[HSE06+D3(BJ)] C6H8In2O4 [No. 2]: theoretical bandgap = 4.1 eV
[SCAN+rVV10] LaPdIn [No. 187]: volume = 25 Å³/atom
[DFT-r2SCAN] MnFeIr2Co2In2 [I222]: volume = 15 Å³/atom
[BLYP] HfNi4S4 [No. 121]: DOS within ~0.2 eV of EF = 0.868 states/eV per atom
[LAK] Zn2CdS3 [Cmc21]: hole effective mass mh* harmonically averaged over directions = 0.518 mₑ
[DFT (LDA)] CdPb3SSe3 [No. 44], 50% unlike-species pairs, Imm2 ordering (remark: doubtful: the gap is so narrow that the bands may be inverted): electron band mass = 0.25 mₑ
[SCAN+rVV10] C3Si2 [Imma]: formation enthalpy = 0.5 eV per atom
[GFN1-xTB (tight binding)] B6As5Sb [No. 8], +2% biaxial strain in (001), no Poisson relaxation: electron band mass = 0.36 mₑ
[DFT-PBEsol] MgMn2GeO6 [No. 146]: formation enthalpy = -2.0 eV per atom
[DFT-r2SCAN] La2Mg5Si3 [No. 99]: power reflection coefficient at 589 nm = 51.40 %, index of refraction at 589 nm = 3.432, extinction coefficient κ (λ = 589 nm) = 2.933, index of refraction at 193 nm = 0.819, extinction coefficient κ (λ = 193 nm) = 2.088
[DFT-PBEsol] CrPt2In [No. 123], -2.4% biaxial strain parallel to (001): theoretical bandgap = 0.0 eV
[PET-OMAD-S (machine-learned potential)] MgZnPt6 [No. 225], -2.4% biaxial strain parallel to (111): volume = 14 Å³/atom